Q: What does r2SCAN meta-GGA give for LaSc2Mg3 (space group P4/mmm)?
A: The calculated band gap is 0.0 eV.

Task: estimate the HSE06 hybrid DFT result for CaYAgSn (space group F$\bar{4}$3m).
Answer: calculated band gap 0.0 eV

Task: estimate the HSE06 hybrid DFT result for Na$_3$Tl$_3$MnCl$_8$ (space group R$\bar{3}$m).
Answer: calculated band gap 3.8 eV

Task: estimate the r2SCAN+rVV10 result for K$_3$La$_3$ZrS$_8$ (space group R$\bar{3}$m).
Answer: calculated band gap 2.4 eV